Calculated properties

Q: What does rev-vdW-DF2 on r2SCAN+rVV10 geometries give for single CO molecule + free-standing monolayer h-BN with an 16-atom, four-ring pyrene-shaped pore and 10 rim atoms each terminated by one H (the two faces of the relaxed defect are inequivalent, one labelled upper) (remark: r2SCAN+rVV10 missed its lab check on the few such cases measured; partly strain, at r2SCAN+rVV10's lattice constant)?
A: The permeation barrier measured from the upper-side physisorbed state is 0.015 eV.